Computed values

We ran r2SCAN with semicore states on an O atom (bonded to 1 Ga and 2 Zn at 1.85 to 1.93 Å) in a-InGaZnO₄ cooled at a rate of 3 × 10¹² K/s (defect-free, quenched sample 2) (remark: such values missed their lab check; a learned potential made the glass) and found that its quadrupole coupling C_Q of ¹⁷O is 3.94 MHz.
We ran r2SCAN+rVV10 on Nd-doped m-ZrO₂ (P21/c), 12.5 cat% Nd, with 3.12% compensating O vacancies (stress-free, one quasi-random Zr28Nd4O62 cell) and found that its effective coordination number of Nd is 6.7, its mean bond length of Nd is 2.360 Å, its effective coordination number of Zr is 6.5, its mean bond length of Zr is 2.138 Å, its effective coordination number of O is 3.3 and its mean bond length of O is 2.152 Å.
When the reaction Si-O + HF → Si-F + H-O of one molecule with one Si-O bond in amorphous SiO2 with one OH group to six Si (modelled as Si36O75H6) (at one 1.62 Å bond picked as typical, with the attacked Si bonded to 4 O, and the leaving O to 2 Si at an angle of 142° to the bond) is calculated with PBE0-D3(BJ) on r2SCAN+rVV10 geometries (remark: the glass is a bond-switching model), the calculated gap of the cell at Γ (before the molecule comes) is 8.32 eV, the calculated gap of the cell at Γ (with the molecule beside it, before it reacts) is 8.27 eV, the calculated gap of the cell at Γ (at the transition state) is 8.09 eV and the calculated gap of the cell at Γ (in the product) is 8.20 eV.
We ran DFT (r2SCAN) on Mo in an interstitial position in Si₂ON₂ (disilicon dinitride oxide) (Cmc2₁) (remark: the spin is unsure; a lower state may be missing) and found that its unpaired electrons (charge +3) is 3, its unpaired electrons (charge +2) is 4, its unpaired electrons (charge +1) is 5, its unpaired electrons (charge 0) is 2, its unpaired electrons (charge -1) is 1 and its unpaired electrons (charge -2) is 0.0.
We ran r2SCAN+rVV10 on polar orthorhombic ZrO₂ (space group 29) with cation-site Be at 6.25% and compensating O vacancies on 3.12% of the O sublattice (stress-free, one quasi-random Zr30Be2O62 cell, uniform polarization reversal with oxygen crossing the cation planes, through Pbcm) (remark: not checked against measurements) and found that its switching barrier is 135.2 meV per formula unit, its energy of the reversed state relative to the start, with the dopants left in place is 15.2 meV per formula unit and its spontaneous polarization (half the charge switched along c) is 68.2 μC/cm².
We ran transition-state theory on rev-vdW-DF2//r2SCAN+rVV10 on tetrakis(dimethylamido)hafnium adsorbed on a full inhibitor layer of iodoethane (bound by EtI → C2H4* + I* + ½ H2; 2.7 per nm²), less one molecule per cell, on bare W(110) (1.48 nm² cell, gas at 10 Pa) (remark: not checked against measurements; the reference layer relaxed to a lower form; with estimated vibrations) and found that its log10 of the equilibrium fractional coverage by the intact molecule, ignoring reactions (250 °C) is -7.9.
We ran detailed balance with unit sticking on optB88-vdW//rev-vdW-DF2 on SiCl₄ on Co/Si-terminated CoSi₂(110) (remark: the same calculation in rev-vdW-DF2 missed its lab check on binding energies) and found that its log10 of the desorption rate constant in s⁻¹ (200 °C) is 10.6, its log10 of the desorption rate constant in s⁻¹ (300 °C) is 11.4 and its log10 of the desorption rate constant in s⁻¹ (400 °C) is 11.9.
We ran hybrid DFT (HSE06) on N in an interstitial position in In₃AlAs₄ (P4̄3m) (an ordered alloy) and found that its distance from the N atom to its nearest neighbour, Al (charge +1) is 1.78 Å, its distance from the N atom to its nearest neighbour, As (charge 0) is 1.79 Å and its distance from the N atom to its nearest neighbour, Al (charge -1) is 1.77 Å.
When the gas-phase dissociative electron attachment e⁻ + ClO3F → ClO2F⁻ (much stretched) + O is calculated with PBE0-D3(BJ)//ωB97X-D3(BJ) (remark: not checked against measurements), the thermochemical threshold energy at 0 K is -0.10 eV.
When the reaction Si-CH3 + HF → Si-F + CH4 of one molecule with one Si-CH3 bond in Si₃₆N₂₂C₂₈H₅₄ model of a-SiCN:H at 39 at% H (at one 1.86 Å bond picked for a low transition state, with the attacked Si bonded to 2 N and 2 C, and the leaving C to 3 H and 1 Si at angles of 110°, 111° and 112° to the bond) is calculated with rev-vdW-DF2 on r2SCAN+rVV10 geometries (remark: not checked against measurements; the glass is a bond-switching model), the energy of the molecule beside the bond before it reacts (relative to the free gas and the empty glass) is -0.20 eV.
When the reaction [C4H9S]* + RuCpEt(CO)2 → [C4H9S]Ru(C5H5)Et(CO)* + CO (RuCpEt(CO)2 = dicarbonyl(cyclopentadienyl)(ethyl)ruthenium) at a full inhibitor layer of butanethiol (bound by BuSH → C4H9S* + ½ H2; 5.7 per nm²), less one molecule per cell, on bare Ru(0001) surface (1.57 nm² cell, gas at 10 Pa) is calculated with transition-state theory on r2SCAN+rVV10 (remark: not checked against measurements; from a constrained structure, not a true saddle; with estimated vibrations), the log10 of the prefactor of the reaction from the adsorbed state in s⁻¹ (250 °C) is 11.0 and the log10 of the rate constant of the reaction from the adsorbed state in s⁻¹ (250 °C) is -13.0.
When gaseous AlMe(NHMe) (name: methyl(methylamido)aluminium) is calculated with ωB97M-V//ωB97X-D3(BJ) (remark: not checked against measurements), the vertical ionization energy is 7.04 eV, the adiabatic ionization energy is 6.16 eV, the vertical electron affinity is 0.66 eV, the adiabatic electron affinity is 1.04 eV and the anion vertical detachment energy is 1.27 eV.